* CdBr2 (cadmium bromide), two-dimensional crystal, same cell size and shape as CdCl2: DFT (r2SCAN) computed VBM–CBM gap 3.97 eV
* GeAl2 in #164: DFT (PBE) enthalpy of formation 0.12 eV per atom